According to LAK ΔSCF on r2SCAN geometries, a Zr atom (bonded to 5 O at 2.05 to 2.14 Å and 1 N at 2.13 Å; 2.1 Å into the amorphous ZrO2 from the electrode's outer plane) in a stack of amorphous ZrO2 between TiN(001) electrodes (remark: atoms' shifts narrowly missed their lab check; one small model of the interface; the stack has a lower, rebuilt form; a final state screened by an electron from the metal, up to 1 eV under the poorly screened one; the oxide's binding energies are probably too high) has a Zr 3d binding energy relative to gas-phase ZrF4 (solid referenced to the Fermi level, gas to the vacuum level) of -9.90 eV.